DFT results

## AlAs [F-43m], In on Al's site at the As core of the 30° Shockley partial, Burgers vector 1/6⟨112⟩, line along ⟨110⟩, glide plane (111), core structure: glide set, with its core atoms paired along the line, one defect per 16.1 Å of line
r2SCAN results
nearest-neighbor distance of In at the dislocation core, charge state 0: 2.59 Å
Löwdin Q(In), core site, charge state 0: 0.30 e
lowest-energy site to core center distance (q = 0): 3.3 Å
ΔV/V (Voronoi) of its most favorable site in the clean core (q = 0): 5.1 %